crystal & symmetry & method & result \\
\hline
B$_{2}$BaIr$_{2}$ & I4/mmm, tetragonal & DFT (PBEsol) & phonon-limited resistivity along the most conductive direction at 300 K 21.37 micro-ohm cm; ratio of the largest to the smallest principal resistivity 1.65; ρ(300 K) for 8 nm × 8 nm wire 41.6 micro-ohm cm \\
GeP$_{2}$S$_{6}$Sr & P2$_{1}$, monoclinic & r2SCAN+rVV10 & static k value 13.6 \\